Calculated properties

Formula; Space group; System; Theory; Density of states within about 0.2 eV of the Fermi energy [states/eV per atom]
Cu9ScCa2; C2/m, No. 12; (100) surface plane, slab thickness = 8.2 Å; vdW-DF2; 0.544